DFT results

According to rev-vdW-DF2, CF adsorbed on Ir(211) has a shortest interfacial C–Ir bond, adsorbate C to surface Ir of 2.00 Å and a d(C–F) in the adsorbate of 1.34 Å.